When Ta lattice diffusion in face-centred cubic Ir is calculated with r2SCAN (remark: this method missed its lab check), the migration barrier of the pair of substitutional Ta and a vacancy on Ir sites is 2.84 eV.